{"compound": "Nb2RuIr3", "space_group": "No. 10", "method": "DFT-PBEsol", "remark": "doubtful: it relaxed to a cell whose proportions differ from the given one's by over 8%", "cell volume per atom [Å3/atom]": 14.9}
{"compound": "Ir4AlIn2Sn3", "space_group": "No. 10", "method": "r2SCAN+rVV10", "cell volume per atom [Å3/atom]": 18.5}